* Al4 Fr1 Li1 Sb2 Te4 in P1: r²SCAN+D4 net magnetization 0.00 μB/atom
* Ba4 Hf2 O11 Sc2 in P4/mmm: r2SCAN bulk modulus B 138 GPa
* Ir2 Pt1 in P-3m1: r2SCAN density 22.03 g/cm^3, E$_{hull}$ (compound itself excluded from the hull) 19 meV/atom, atomization energy per atom 6.59 eV atom⁻¹, density of states at the Fermi level 1.13 per eV per atom
* bismuth monoselenide in R-3m, (0001) surface: RPBE E$_{ads}$(O) from RPBE 2.27 eV